Crystal	Space group	System	Theory	Surface energy γ [J/m²]
LaPdIn (112̄1) surface	P6̄2m	-	r²SCAN	0.96
V2Cr3Si3	Ibam	(411) surface	r²SCAN	2.15
Co2Al9	P21/c	(110) surface, no spin	r²SCAN	1.50
TlCrTe₂ (0001) surface	P3̄m1	-	r²SCAN	0.19
HgTeO3	P-1	(-111) surface	r²SCAN	0.27
C6O10N10F2	P21/c	(10-1) surface	r2SCAN+rVV10	0.13
α-dinitrogen tetraoxide (301) surface	-	-	r2SCAN+rVV10	0.16
ordered Mg₀.₅Cd₀.₅Se (110) surface	I4̄2d	-	r2SCAN+rVV10	0.55